{"formula": "ZnAl3", "sg": "C2/m", "case": "In substituting for Zn, 1 in 9", "xc": "r²SCAN+D3(BJ)", "substitutional energy [eV]": 0.52}
{"formula": "triclinic Cu₁₁YZn", "sg": "P1̄", "case": "neutral Cu vacancy (next to 8 Cu and 2 Zn), 26-atom cell, from the pure elements", "xc": "r²SCAN+SOC", "remark": "doubtful: it includes the strain energy of another functional's geometry", "formation energy [eV]": 1.05}
{"formula": "monoclinic IrNi₅ (010) surface", "sg": "Cm", "case": "5.1 Å film", "xc": "DFT (r2SCAN)", "surface energy σ [J/m2]": 2.49}
{"formula": "orthorhombic MoS₈TiW₂", "sg": "Pmm2", "case": "substitutional As on the S site (next to 2 Mo and 1 W), 1 in 32", "xc": "DFT (r2SCAN)", "mean density of states in a window of roughly ±0.4 eV centred on EF [states/eV per atom]": 0.347}
{"formula": "orthorhombic FeGa₃Mg₂ (110) surface", "sg": "Cmcm", "case": "9.0 Å film", "xc": "DFT-PBEsol", "computed VBM–CBM gap [eV]": 0.00}
{"formula": "L12 TiPt3", "sg": "Pm-3m", "case": "Co substituting for Pt, 1 in 24", "xc": "hybrid DFT (HSE06)", "mean density of states in a window of roughly ±0.4 eV centred on EF [states/eV per atom]": 0.269}
{"formula": "tetragonal ordered PdNiGe₀.₅Si₀.₅", "sg": "P4mm", "case": "neutral Si on the Pd site (next to 4 Ge, 4 Ni, 4 Pd and 1 Si), 24-atom cell", "xc": "hybrid DFT (HSE06)", "mean density of states in a window of roughly ±0.4 eV centred on EF [states/eV per atom]": 0.251}
{"formula": "tetragonal CoHfSi₂Zr", "sg": "I4̄m2", "xc": "PET-OMat-S (machine-learned potential)", "lowest optical phonon frequency at Γ (imaginary shown as negative) [cm⁻¹]": 90.15}
{"formula": "tetragonal MoNb₄", "sg": "I4/m", "xc": "HSE12", "computed VBM–CBM gap [eV]": 0.00}
{"formula": "KLi6IrO6", "sg": "R-3m", "case": "neutral Li vacancy, 28-atom cell", "xc": "DFT-PBEsol", "mean density of states in a window of roughly ±0.4 eV centred on EF [states/eV per atom]": 0.266, "spin polarisation of the electronic states near the Fermi level [%]": -63.40, "total magnetization of the cell [μB]": 5, "maximum spin magnetic moment on a single atom [μB]": 1.151}
{"formula": "AlPSZn", "case": "slab cut parallel to the (112̄0) plane, about 13 Å thick (on the ordered crystal's own axes), with Sb for the outermost P", "xc": "TASK", "computed VBM–CBM gap [eV]": 2.33}
{"formula": "cubic CoRhSnZn", "sg": "F4̄3m", "case": "substitutional Mn on the Co site, 12.5% Mn", "xc": "DFT-PBEsol", "remark": "doubtful", "mean density of states in a window of roughly ±0.4 eV centred on EF [states/eV per atom]": 0.525, "spin polarisation of the electronic states near the Fermi level [%]": 14.89, "total magnetization of the cell [μB]": 1.111, "maximum spin magnetic moment on a single atom [μB]": 2.972}
{"formula": "tetragonal Fe₂PtTa (100) surface", "sg": "I4̄m2", "case": "7.4 Å film", "xc": "HSEsol", "remark": "doubtful", "work function φ [eV]": 4.58}
{"formula": "tetragonal CoCu₂Zr", "sg": "I4/mmm", "xc": "DFT-PBEsol", "C13 [GPa]": 128.3, "C33 [GPa]": 231.7, "C44 [GPa]": 84.06, "Poisson's ratio νH in the Hill approximation": 0.362, "polycrystalline longitudinal elastic wave velocity vl [km/s]": 5.207, "polycrystalline transverse sound velocity [km/s]": 2.424}
{"formula": "tetragonal ScTeZr", "sg": "P4/nmm", "case": "substitutional In on the Sc site, 1 in 8", "xc": "DFT (r2SCAN)", "mean density of states in a window of roughly ±0.4 eV centred on EF [states/eV per atom]": 0.751}
{"formula": "Ca4AuZn", "sg": "P4/mmm", "case": "(110) surface, 10.3 Å film", "xc": "r²SCAN+D3(BJ)-ATM", "remark": "doubtful", "mean density of states in a window of roughly ±0.2 eV centred on EF [states/eV per atom]": 0.912}